Simulation summary

Crystal; Symmetry; Case; Functional; Remark; Result
monoclinic CsRbSb₂S₄; C2, monoclinic; (1 0 0) surface plane, film thickness 15.8 Å; vdW-DF-C09; -; calculated direct band gap 1.931 eV
C11b Cr₂Al; -; nickel dopant on an aluminum site, 11.1% Ni-doped; HISS; -; electronic DOS in a window of about ±0.4 eV centered on the Fermi energy 0.405 states/eV per atom
IrGa2O6; -; (010) film, about 10 Å thick (on the ordered crystal's own axes), with Se for the outermost O; DFT (LDA); -; "electronic DOS in a window of about ±0.2 eV centered on the Fermi energy 0.526 states/eV per atom; largest single-site spin moment (m_max) 0.002 μ_B"
monoclinic In₃Al₄P₂As₅; Cm, monoclinic; -; DFT-HSE06; -; formation enthalpy -0.51 eV per atom
SrAgBi; F-43m; (110) surface, 5.0 Å film; TM; -; conduction band minimum below the vacuum level 2.85 eV
hexagonal Ni₇Cu₂; P6̄2m, hexagonal; (101̄0) surface plane, film thickness 11.7 Å; DFT-HSE06; doubtful: it includes the strain energy of another functional's geometry; surface energy per unit area 1.36 J/m^2
Sc5AuCu4; P4/mmm; (110) surface, 9.2 Å film; DFT-r2SCAN; -; calculated electronic band gap 0.00 eV
tetragonal Zn₃Al; P4/mmm, tetragonal; (1 1 0) surface plane, film thickness 11.8 Å; DFT (LDA); -; vacuum work function 4.69 eV